Calculated properties

We ran rev-vdW-DF2 on AgAuS<sub>2</sub> (space group C2/m) (ε<sub>biax</sub> = +2.25% in the (010) plane, all other strains zero) and found that its density of states within about 0.2 eV of the Fermi level is 0.106 states/eV per atom, its energy relative to the unstrained cell is 4.426 meV/atom and its mean in-plane stress, positive in tension is 1.548 GPa. We ran AM05 on In3Sb2As (space group I4/mmm) and found that its density of states within about 0.2 eV of the Fermi level is 0.554 states/eV per atom. We ran LAK on LaNiRuIn2 (space group P4/nmm) and found that its density of states within about 0.2 eV of the Fermi level is 0.438 states/eV per atom. When Fe2AlS2 (space group I4/mmm) is calculated with r2SCAN, the density of states within about 0.2 eV of the Fermi level is 0.298 states/eV per atom. We ran PBEsol on Ag<sub>3</sub>AuBa<sub>2</sub>Ge<sub>4</sub> (space group P-4m2) (under 6 GPa) and found that its density of states within about 0.2 eV of the Fermi level is 0.458 states/eV per atom. We ran r2SCAN on CoCuRu<sub>2</sub>Ti<sub>4</sub> (space group Amm2) and found that its density of states within about 0.2 eV of the Fermi level is 0.660 states/eV per atom. When GeMnZr (space group P-62m) (in the unit cell of TaMnGe) is calculated with mBEEF, the density of states within about 0.2 eV of the Fermi level is 0.436 states/eV per atom, the spin polarisation near the Fermi level is 33.58 % and the largest spin moment on one atom is 2.947 μB. When AgCuIr<sub>4</sub> (space group Amm2) (uniaxial strain ε = +1.2% along [010]) is calculated with HISS+SOC, the density of states within about 0.2 eV of the Fermi level is 0.579 states/eV per atom.